{"formula": "ScHf2Ir3", "sg": "P4/mmm", "xc": "PET-OMAD-S (machine-learned potential)", "elastic stiffness coefficient c44 [GPa]": 82.61, "Poisson's ratio from the Hill-averaged bulk and shear moduli": 0.340, "longitudinal wave speed cL in a polycrystal [km/s]": 4.066, "vt (polycrystal) [km/s]": 2.002, "elastic-constant Debye temperature TD [K]": 261.2}
{"formula": "tetragonal BeMg3Se4", "sg": "I-42m", "xc": "PET-MAD-S 1.6 (machine-learned potential)", "elastic stiffness coefficient c44 [GPa]": 32.89, "Poisson's ratio from the Hill-averaged bulk and shear moduli": 0.308, "longitudinal wave speed cL in a polycrystal [km/s]": 4.939, "vt (polycrystal) [km/s]": 2.600, "elastic-constant Debye temperature TD [K]": 301.1}
{"formula": "trigonal AuSnAs", "sg": "P3m1", "xc": "PET-OMAD-S (machine-learned potential)", "elastic stiffness coefficient c44 [GPa]": 46.71, "Poisson's ratio from the Hill-averaged bulk and shear moduli": 0.372, "longitudinal wave speed cL in a polycrystal [km/s]": 3.249, "vt (polycrystal) [km/s]": 1.465, "elastic-constant Debye temperature TD [K]": 177.3}
{"formula": "Tl3SbSe3", "sg": "R3m", "xc": "PET-OMAD-S (machine-learned potential)", "elastic stiffness coefficient c44 [GPa]": 8.55, "Poisson's ratio from the Hill-averaged bulk and shear moduli": 0.333, "longitudinal wave speed cL in a polycrystal [km/s]": 2.090, "vt (polycrystal) [km/s]": 1.046, "elastic-constant Debye temperature TD [K]": 114.0}